Within r²SCAN, Th2Pd [I4/mcm] is found to have a minimum optical phonon frequency ω<sub>min</sub> at the Γ point (imaginary modes negative) of 60.42 cm⁻¹.
Ge3Si3N8 [R-3m] was studied in PET-OMat-S (machine-learned potential), where its minimum optical phonon frequency ω<sub>min</sub> at the Γ point (imaginary modes negative) equals 144.0 cm⁻¹.
RuFeS4 [P2/m] (+1.5% biaxial strain in the (010) plane, other dimensions held) was studied in PBEsol, where its minimum optical phonon frequency ω<sub>min</sub> at the Γ point (imaginary modes negative) equals 177.7 cm⁻¹.
Within SevenNet-l3i5+D3(BJ) (machine-learned potential), GeSiO4 [Cmmm] is found to have a minimum optical phonon frequency ω<sub>min</sub> at the Γ point (imaginary modes negative) of 182.9 cm⁻¹.
SnGeSeTe [Pmm2] ((001) in-plane biaxial strain of +0.75%) was studied in PET-MAD-S 1.6 (machine-learned potential), where its minimum optical phonon frequency ω<sub>min</sub> at the Γ point (imaginary modes negative) equals -42.95 cm⁻¹.
Al<sub>3</sub>NPAs [P3m1] ((0001) in-plane biaxial strain of -1%) was studied in MACE-MPA-0 (machine-learned potential), where its minimum optical phonon frequency ω<sub>min</sub> at the Γ point (imaginary modes negative) equals 82.38 cm⁻¹.
Within r²SCAN, a free-standing 2D crystal of NbS<sub>2</sub> is found to have a minimum optical phonon frequency ω<sub>min</sub> at the Γ point (imaginary modes negative) of 211.4 cm⁻¹.
Within SevenNet-l3i5+D3(BJ) (machine-learned potential), HfTiSi2N4O2 [P1] is found to have a minimum optical phonon frequency ω<sub>min</sub> at the Γ point (imaginary modes negative) of 123.7 cm⁻¹.
Within CHGNet 0.3.0 (machine-learned potential), LaAlLu<sub>2</sub>O<sub>6</sub> [Amm2] is found to have a minimum optical phonon frequency ω<sub>min</sub> at the Γ point (imaginary modes negative) of 71.98 cm⁻¹.
ordered Mg<sub>0.5</sub>Hg<sub>0.5</sub>Se [R3m] was studied in MACE-MPA-0 (machine-learned potential), where its minimum optical phonon frequency ω<sub>min</sub> at the Γ point (imaginary modes negative) equals 36.79 cm⁻¹.
AgAu<sub>2</sub>N [P4/mmm] ((001) in-plane biaxial strain of -1%) was studied in PBEsol, where its minimum optical phonon frequency ω<sub>min</sub> at the Γ point (imaginary modes negative) equals -38.72 cm⁻¹.
NaCl-type LaAs (uniaxial strain ε = -0.5% along [111]) was studied in revPBE+D3(BJ), where its minimum optical phonon frequency ω<sub>min</sub> at the Γ point (imaginary modes negative) equals 142.5 cm⁻¹.
Within MACE-MPA-0 (machine-learned potential), SmZnSi [P4/nmm] is found to have a minimum optical phonon frequency ω<sub>min</sub> at the Γ point (imaginary modes negative) of 86.84 cm⁻¹.
Within PBE, a sheet of InSe (+0.5% biaxial strain in its plane) is found to have a minimum optical phonon frequency ω<sub>min</sub> at the Γ point (imaginary modes negative) of 36.69 cm⁻¹.
Within PBEsol, ordered In<sub>0.5</sub>Al<sub>0.5</sub>N [P3m1] (at the lattice parameters of InGaN<sub>2</sub>) is found to have a minimum optical phonon frequency ω<sub>min</sub> at the Γ point (imaginary modes negative) of 69.62 cm⁻¹.
Within PET-MAD-S 1.6 (machine-learned potential), tetragonal PbTiO<sub>3</sub> ((001) in-plane biaxial strain of +0.8%) is found to have a minimum optical phonon frequency ω<sub>min</sub> at the Γ point (imaginary modes negative) of 88.54 cm⁻¹.